[PBEsol] V2IrC (space group R3m), (11-20) surface, 7.1 Å film: E_vac − EF = 4.21 eV
[MS1] monoclinic Zn₆Ir₃Mg₂ (001) (space group C2/m, No. 12), 9.5 Å film: E_vac − EF = 3.93 eV
[BEEF-vdW] orthorhombic MoTaO₄ (100) (space group Cmmm, No. 65), 3.5 Å film: E_vac − EF = 6.34 eV
[LDA] MoCo2Pt, (100) film, about 7 Å thick, with Ni for the outermost Co (remark: doubtful): E_vac − EF = 4.97 eV
[LDA] Ta2Rh2In (space group I4/mmm), (101) surface, 9.3 Å film: E_vac − EF = 4.14 eV
[GAM] tetragonal Ta₃As (110) (space group I4̄, No. 82), 14.5 Å film: E_vac − EF = 3.60 eV
[LDA] orthorhombic In₅Ir₂Ba (100) (space group Immm, No. 71), 10.9 Å film: E_vac − EF = 3.78 eV
[BEEF-vdW] tetragonal AlRu₃Ta₂ (110) (space group P4/mmm, No. 123), 8.8 Å film: E_vac − EF = 4.77 eV
[r²SCAN] tetragonal GaSrN (110) (space group P4/nmm, No. 129), 10.7 Å film: E_vac − EF = 2.91 eV
[r²SCAN+D3(BJ)] cubic In₂Sc₆O (111) (space group Fm3̄m, No. 225), 5.1 Å film: E_vac − EF = 3.98 eV
[HSE06] cubic Al₂CuRu (110) (space group Fm3̄m, No. 225), 10.5 Å film: E_vac − EF = 4.77 eV
[r²SCAN+rVV10] Ta2ReS5Se (space group Cm), sheet, 2 layers (remark: doubtful): E_vac − EF = 6.10 eV
[r²SCAN+SOC] rhombohedral IrCuS₂ (112̄0) (space group R3̄m, No. 166), 3.6 Å film (remark: doubtful): E_vac − EF = 4.89 eV
[r²SCAN] Ru4Rh (space group P-3m1), (0001) surface, 21.3 Å film: E_vac − EF = 5.06 eV
[PBEsol] monoclinic VMn₂S₄ (001) (space group C2/m, No. 12), 10.4 Å film: E_vac − EF = 5.21 eV
[r²SCAN] monoclinic Sn₃CuNi₃ (010) (space group Cm, No. 8), 8.1 Å film: E_vac − EF = 4.51 eV